Within PBEsol, interstitial C at the 1/2⟨111⟩ screw dislocation in Nb (space group Im-3m) (Burgers vector 1/2⟨111⟩, line along ⟨111⟩, one defect per 8.5 Å of line) is found to have a nearest-neighbor distance of C at the dislocation core of 2.09 angstrom, a Löwdin charge on C at the dislocation core of -0.66 e, a lowest-energy site to core center distance of 3.7 angstrom and a Voronoi excess volume of its most favourable core site before segregation of 1.1 %.